compound & system & theory & remark & stable charge state q for E_F anywhere in the In₀.₅Ga₀.₅As band gap [e] \\
\hline
O vacancy carrying 2 added H near the interface of an Al₂O₃ layer on As-terminated In₀.₅Ga₀.₅As(001) & 1.0 Å deep in a-Al₂O₃ from interface 1 (top As-terminated (001) surface of In₀.₅Ga₀.₅As) & HISS & one site in one model; shallow levels aren't counted; includes a wider rearrangement of the stack & 0.00 \\